Simulation summary

Formula  Case  Theory  Bond length C-O (at the defect) [Å]  Net spin moment [μB]
α-quartz SiO$_{2}$  pair made of C on the O site and Hf on the Si site, charge +1, C1 symmetry  r2SCAN  1.366  1